Al2AuBa2 (space group C2/c)
functional: DFT-r2SCAN
shortest Au–Al bond length: 2.58 Å
shortest Ba–Au bond length: 3.48 Å

C15H17Cl2NO (space group Cc)
functional: r2SCAN+SOC
bandgap (r2SCAN, SOC included): 3.52 eV